DFT results

We ran r2SCAN on P at the Σ5 (001) twist boundary in face-centred cubic Cu (one solute per 0.64 nm² of boundary area) (remark: not checked against measurements) and found that its segregation energy to the free surface, referenced to a substitutional solute in bulk Cu, without solute migration to another surface site after cleavage (negative favours segregation) is -0.97 eV.